DFT results

compound	case	theory	remark	result
a-Ga-Zn-O (cation ratio Ga:Zn = 5:1)	Ga atom (bonded to 5 O at 1.86 to 2.06 Å), melt-quench model no. 2, without defects	LAK on r²SCAN geometries	such values missed their lab check; a learned potential made the glass	NQCC C_Q for Ga-71 -17.3 MHz
amorphous InGaZnO4 of low density (4.75 g/cm³)	Ga atom (bonded to 4 O at 1.83 to 1.88 Å), defect-free, quenched sample 8	HSE06 on r²SCAN geometries	such values missed their lab check; a learned potential made the glass	NQCC C_Q for Ga-71 -11.5 MHz
amorphous In-Ga-Zn oxide (In:Ga:Zn = 1:2:1)	Ga atom (bonded to 4 O; 2.52 Å from the defect) at interstitial H (charge -1; as a hydroxyl; nearest metals Zn at 2.4 Å, Ga at 2.5 Å, Zn at 2.6 Å, Ga at 2.7 Å and Zn at 2.7 Å)	LAK on r²SCAN geometries	such values missed their lab check; a learned potential made the glass; it may ionize in a larger cell; metals trap two of the electrons, and in HSE06 such forms are almost never as stable as charge +1	NQCC C_Q for Ga-71 20.9 MHz
a-Ga-Zn-O (cation ratio Ga:Zn = 2:1)	Ga atom (bonded to 4 O at 1.83 to 1.91 Å), melt-quench model no. 1, without defects	DFT (r2SCAN)	such values missed their lab check; a learned potential made the glass	NQCC C_Q for Ga-71 -9.5 MHz; EFG asymmetry parameter η 0.61
a-InGaZnO (In:Ga:Zn = 1:3:2)	Ga atom (bonded to 5 O; 3.55 Å from the defect) at an O vacancy (charge +2; the missing O was bonded to 2 In and 1 Zn; nearest metals In at 2.2 Å, In at 2.5 Å, Zn at 2.7 Å, Ga at 3.4 Å and Ga at 3.5 Å)	LAK on r²SCAN geometries	such values missed their lab check; a learned potential made the glass; includes a lasting rearrangement of the glass; the sign means little, as η is near 1	NQCC C_Q for Ga-71 -18.3 MHz
Ga2O3 (amorphous)	Ga atom (bonded to 4 O; 3.66 Å from the defect) at an O vacancy holding two H (charge 0; as two H on metals; the missing O was bonded to 3 Ga; nearest metals Ga at 1.7 Å, Ga at 1.9 Å, Ga at 2.1 Å, Ga at 2.9 Å and Ga at 3.2 Å)	DFT (r2SCAN)	such values missed their lab check; a learned potential made the glass	NQCC C_Q for Ga-71 2.4 MHz; EFG asymmetry parameter η 0.66
a-InGaZnO (In:Ga:Zn = 2:2:1)	Ga atom (bonded to 4 O; 3.74 Å from the defect) at interstitial H (charge -1; as a hydroxyl; nearest metals In at 2.5 Å, Zn at 2.5 Å, In at 2.9 Å, Zn at 3.0 Å and In at 3.2 Å)	LAK on r²SCAN geometries	such values missed their lab check; a learned potential made the glass; metals trap two of the electrons, and in HSE06 such forms are almost never as stable as charge +1; includes a lasting rearrangement of the glass; the sign means little, as η is near 1	NQCC C_Q for Ga-71 17.0 MHz
amorphous In-Ga oxide (In:Ga = 1:1)	Ga atom (bonded to 4 O; to 5 O without the defect; 2.27 Å from the defect) at an O vacancy holding two H (charge +2; as one H on metal and a hydroxyl; the missing O was bonded to 1 In and 2 Ga; nearest metals In at 2.0 Å, Ga at 2.2 Å, Ga at 2.2 Å, Ga at 3.2 Å and In at 3.3 Å)	LAK on r²SCAN geometries	such values missed their lab check; a learned potential made the glass; the structure isn't a minimum in HSE06	NQCC C_Q for Ga-71 18.6 MHz
amorphous In-Ga-Zn oxide (In:Ga:Zn = 1:1:2)	Ga atom (bonded to 4 O; 3.93 Å from the defect) at an O vacancy holding one H (charge -1; as H on metal; the missing O was bonded to 1 In and 2 Zn; nearest metals Zn at 1.9 Å, Zn at 2.3 Å, Zn at 2.9 Å, In at 2.9 Å and Zn at 3.3 Å)	HSE06 on r²SCAN geometries	such values missed their lab check; a learned potential made the glass; it may ionize in a larger cell; metals trap two of the electrons, and in HSE06 such forms are almost never as stable as charge +1; includes a lasting rearrangement of the glass	NQCC C_Q for Ga-71 18.6 MHz
a-In-Ga-O (cation ratio In:Ga = 1:5)	Ga atom (bonded to 6 O; 2.97 Å from the defect) at interstitial H (charge -1; as a hydroxyl; nearest metals Ga at 2.5 Å, In at 2.6 Å, Ga at 2.7 Å, Ga at 3.0 Å and Ga at 3.1 Å)	DFT (r2SCAN)	such values missed their lab check; a learned potential made the glass; metals trap two of the electrons, and in HSE06 such forms are almost never as stable as charge +1	NQCC C_Q for Ga-71 -9.1 MHz; EFG asymmetry parameter η 0.70
amorphous In-Ga-Zn oxide (In:Ga:Zn = 3:1:1)	Ga atom (bonded to 4 O; 3.58 Å from the defect) at an O vacancy (charge +2; the missing O was bonded to 2 In and 2 Zn; nearest metals Zn at 2.2 Å, Zn at 2.7 Å, In at 2.9 Å, Ga at 3.1 Å and Ga at 3.1 Å)	LAK on r²SCAN geometries	such values missed their lab check; a learned potential made the glass	NQCC C_Q for Ga-71 8.1 MHz
a-Ga-Zn-O (cation ratio Ga:Zn = 1:1)	Ga atom (bonded to 4 O at 1.80 to 1.90 Å), melt-quench model no. 2, without defects	HSE06 on r²SCAN geometries	such values missed their lab check; a learned potential made the glass	NQCC C_Q for Ga-71 15.2 MHz
amorphous In-Ga oxide (In:Ga = 3:1)	Ga atom (neighbours O at 1.85, 1.86 and 1.92 Å; H at 1.57 Å; nearest metal In at 3.15 Å; 1.57 Å from the defect) at an O vacancy holding one H (charge +1; as H on metal; the missing O was bonded to 2 In and 1 Ga; nearest metals Ga at 1.8 Å, In at 2.6 Å, In at 2.6 Å, Ga at 2.9 Å and In at 3.6 Å)	HSE06 on r²SCAN geometries	such values missed their lab check; a learned potential made the glass	NQCC C_Q for Ga-71 -20.1 MHz; EFG asymmetry parameter η 0.85
a-InGaZnO (In:Ga:Zn = 2:1:2)	Ga atom (bonded to 4 O; 2.49 Å from the defect) at interstitial H (charge -1; as H on metal; nearest metals Zn at 1.6 Å, In at 2.1 Å, Zn at 2.5 Å, Ga at 2.5 Å and Zn at 3.2 Å)	HSE06 on r²SCAN geometries	such values missed their lab check; a learned potential made the glass; usually not the lowest form at this charge; includes a lasting rearrangement of the glass	NQCC C_Q for Ga-71 -23.6 MHz